Simulation summary

crystal & space group & method & result & experiment \\
\hline
Li2PbSiS4 & I-42m & DD-r2SCANH with spin-orbit coupling & calculated band gap 2.53 eV & band gap = 2.51 eV (tetragonal) \\
CdZr$_{2}$MgLi$_{2}$ & P3m1, no. 156 & r²SCAN & density 4.14 g/cm³; energy above competing phases 123 meV/atom; cohesive energy 2.88 eV/atom; states at Fermi level 0.73 per eV per atom & - \\